Computed values

[r²SCAN] MnLa3AsO3Te (No. 129): ΔHf = -2.8 eV atom⁻¹
[G0W0 with the Bethe-Salpeter equation (from r2SCAN)] Sr(SCN)2 (C2/c): calculated Eg^opt (G0W0+BSE) = 4.82 eV, G0W0-BSE energy of the first direct exciton = 4.90 eV, calculated excitonic binding energy entering the optical bandgap = 1.77 eV